First-principles data

aqueous-phase germanium–silicon bond oxidation of Ge(OSiH3)(SiH3)2-SiH3 (a model cluster for SiGe covered by its native oxide) with peracetic acid as the oxidizer, 3 further explicit waters, etchant at 1 mol/L, multistep oxidation; ωB97M-V/C-PCM//B3LYP-D4 (remark: this method missed its lab check; ωB97M-V's barriers for Ge and SiGe are far above those from measured etch rates); ΔG‡ at 25 °C (maximum rise in G from the reactants or any prior minimum): 90.7 kJ mol⁻¹; log₁₀(k_TST/s⁻¹) per bond (25 °C, [etchant] = 1 M): -3.1
amorphous Si3N4 with surface densities of 4.3 NH2 and 4.3 NH per nm², reaction [C3H4F3S]* + MoO2Cl2 → Cl* + [C3H4F3S]MoO2Cl at a full inhibitor layer of CF3C2H4SH (bound by CF3C2H4SH + NH2* → C3H4SF3* + NH3; 3.4 per nm²), less one molecule per cell,, 1.16 nm² cell; rev-vdW-DF2//r²SCAN+rVV10 (remark: not checked against measurements; its edge-sharing tetrahedra may be unusually reactive; one patch of a glass that a learned potential made; the reference layer relaxed to a lower form; the slab has a lower form); overall reaction energy, separated reactants to separated products: 0.33 eV